Calculated properties

- h-BN, oxygen on the nitrogen site next to oxygen on the nitrogen site, at the measured lattice, charge -1, spin 1/2, about C1 symmetry, nucleus: B with 3 N at 1.44 to 1.48 Å, 3.47 Å from the atom with the most spin: r²SCAN on HSE06 geometries CQ(¹¹B) 3.44 MHz, spin-up minus spin-down electron count in the atom's Voronoi cell 0.033 electrons